Calculated properties

Mo2NTa [Cmmm, no. 65]; MS1; density of states N(E) averaged over approximately EF ± 0.2 eV: 0.580 states/eV per atom; mean Fermi velocity ⟨vF⟩: 4.391 10⁵ m/s
AuHfNiTi [P4mm, no. 99]; LDA; density of states N(E) averaged over approximately EF ± 0.2 eV: 0.689 states/eV per atom; mean Fermi velocity ⟨vF⟩: 3.219 10⁵ m/s